Crystal & Symmetry & System & Method & Result & measured \\
\hline
S1 Se1 Sr6 Te4 & C2/m, No. 12 & - & r2SCAN+D3(BJ)-ATM & volume per atom 34.3 Å³/atom & - \\
ramsdellite TiO2 & - & under 20 GPa & r2SCAN meta-GGA & calculated E_gap 2.30 eV & TiO2 (phase not stated) at ambient pressure: band gap = 2.9 eV \\